Calculated properties

Si•(O₂Si) dangling bond near the Si(001)/SiO$_{2}$ boundary in interface model 2, 0.9 Å into the amorphous SiO2 from interface 1, total charge 0, reaction: Si-Cl + H2O → Si-OH + HCl / r2SCAN (remark: one path at one site in one model; not checked against measurements) / energy of the initial state relative to the neutral passivated site alone and H2O in the gas -0.24 eV / energy of the transition state relative to the neutral passivated site alone and H2O in the gas 1.18 eV / energy of the final state relative to the neutral passivated site alone and H2O in the gas -0.47 eV
a Ge dangling bond (backed by three Ge) near the interface of HfO2 on Ge(001), 0.7 Å into the Ge from interface 2, the lower (001) face of Ge against HfO2, total charge 0, reaction: Ge-H + H2O → Ge-OH + H2 / r2SCAN (remark: one path at one site in one model; may include a change elsewhere in the stack; not checked against measurements) / energy of the initial state relative to the neutral passivated site alone and H2O in the gas -0.36 eV / energy of the transition state relative to the neutral passivated site alone and H2O in the gas 1.03 eV / energy of the final state relative to the neutral passivated site alone and H2O in the gas -0.61 eV
•Ge≡Ge3 defect near the GeO$_{2}$/Ge(001) interface, 1.5 Å into the Ge from interface 2, total charge 0, reaction: Ge-H + H2O → Ge-OH + H2 / HSE06 (remark: one path at one site in one model; not checked against measurements) / energy of the initial state relative to the neutral passivated site alone and H2O in the gas 0.04 eV / energy of the transition state relative to the neutral passivated site alone and H2O in the gas 1.98 eV